Simulation summary

When Ba10TiRu4O20 [Fmm2] is calculated with r²SCAN, the centroid of the phonon DOS is 261 cm-1, the Debye temperature from the mean lattice vibrational frequency is 501 K, the maximum phonon gap width Δω_max is 0 cm-1, the zero-point vibrational energy is 48.6 meV atom⁻¹ and the specific heat at constant volume at 298 K is 0.348 J/(g K).